Simulation summary

gaseous MoCl2Br3⁻, triplet, anion of: tribromodichloromolybdenum by ωB97X-D3(BJ) -> max. bond angle Br-Mo-Cl 120 °, angle Cl-Mo-Cl 120 °